1. Ba2MgAu4Si3 (space group P-4m2, tetragonal), Al_Si (4-fold site), 1 in 12: r2SCAN+D3(BJ) density of states within about 0.4 eV of the Fermi level 0.399 states/eV per atom
2. Ti2Pt (space group I4/mmm, tetragonal), O_i (q = 0), 27-atom cell: r2SCAN+rVV10 density of states within about 0.4 eV of the Fermi level 0.643 states/eV per atom
3. Ba2Pt3ZnSi4 (space group P-4m2, tetragonal), Si_i (q = 0), 30-atom cell: HSE12s density of states within about 0.4 eV of the Fermi level 0.341 states/eV per atom
4. TiNiSi4 (space group C2/m, monoclinic): WC density of states within about 0.4 eV of the Fermi level 0.351 states/eV per atom
5. CaCuF5 (space group C2/c, monoclinic), O_F (site 1 of 3), 5% O: PBEsol (remark: not the ground state; doubtful: the moment doesn't fit the electron count, so bands are partly filled on this k-mesh) density of states within about 0.4 eV of the Fermi level 0.313 states/eV per atom, spin polarisation near the Fermi level 7.67 %, net spin moment of the cell 6.415 μB, largest spin moment on one atom 0.943 μB
6. WRh2Al (space group P4/mmm, tetragonal), Vac_Rh (q = 0), 32-atom cell: OFR2 density of states within about 0.4 eV of the Fermi level 0.428 states/eV per atom
7. ZrCu7Al5 (space group C2), neutral Cu-on-Al antisite (next to 4 Al, 6 Cu and 2 Zr), 26-atom cell: r2SCAN density of states within about 0.4 eV of the Fermi level 0.339 states/eV per atom
8. Fe6BGe2 (space group P-62m, hexagonal), Si_Ge, 1 in 6: r2SCAN density of states within about 0.4 eV of the Fermi level 0.441 states/eV per atom, spin polarisation near the Fermi level -61.69 %, net spin moment of the cell 40.91 μB, largest spin moment on one atom 2.540 μB
9. BaFeAl3 (space group Pm-3m), Os substituting for Fe, 1 in 7: r2SCAN density of states within about 0.4 eV of the Fermi level 0.357 states/eV per atom
10. La2Zn4InGa3 (space group P-4m2, tetragonal), Zn_i (q = 0), 30-atom cell: r2SCAN density of states within about 0.4 eV of the Fermi level 0.254 states/eV per atom
11. Pd8Zn2P (space group P4/mmm, tetragonal), Pd_Zn (q = 0), 44-atom cell: PBEsol density of states within about 0.4 eV of the Fermi level 0.691 states/eV per atom
12. Sr2Ag5Al3 (space group C222, orthorhombic): HSE03 density of states within about 0.4 eV of the Fermi level 0.299 states/eV per atom
13. Ta2Co (space group I4/mcm, tetragonal), Ni_Ta, 1 in 16: HSE06 density of states within about 0.4 eV of the Fermi level 0.584 states/eV per atom
14. Au5Cu (space group P-62m, hexagonal), Vac_Au (q = 0) (next to 10 Au and 2 Cu), 36-atom cell: HSEsol density of states within about 0.4 eV of the Fermi level 0.278 states/eV per atom
15. MoVSe2Te2 (space group P3m1, trigonal), W_Mo, 1 in 4: HSE06 density of states within about 0.4 eV of the Fermi level 0.093 states/eV per atom, spin polarisation near the Fermi level 70.74 %, net spin moment of the cell 4 μB, largest spin moment on one atom 1.310 μB
16. Pd13Cu3 (space group Amm2, orthorhombic), Vac_Cu (q = 0) (next to 1 Cu and 11 Pd), 32-atom cell: PBEsol density of states within about 0.4 eV of the Fermi level 1.462 states/eV per atom